Calculated properties

Task: estimate the r2SCAN+rVV10 shifted to the HSE06 gap result for monoclinic Ga3HfCl7 [Cm, no. 8].
Answer: E_onset (direct absorption, α = 1/μm) 3.61 eV, calculated blueshift of the absorption onset from the bandgap 0.10 eV, E_onset (direct absorption, α = 10/μm) 3.94 eV, α_dir(589 nm) 0.00 per μm and ideal solar cell efficiency for a 0.5 μm thick absorber with direct absorption only 0.8 %